Computed values

Crystal	Symmetry	Functional	Result	experiment
tin disulfide (SnS2)	No. 187	DFT (LDA)	onset of the high-absorption region (α ≥ 10/μm) 2.197 eV; optical reflectance for 589 nm light 29.55 %; index of refraction at 589 nm 3.331; extinction coefficient κ (λ = 589 nm) 0.393; index of refraction at 193 nm 1.871; extinction coefficient κ (λ = 193 nm) 2.737	SnS2 (P-3m1): refractive index 2.85 (in the basal plane)
GdSH	No. 187	DD-r2SCANH	maximum site-projected spin moment 6.807 μ_B	-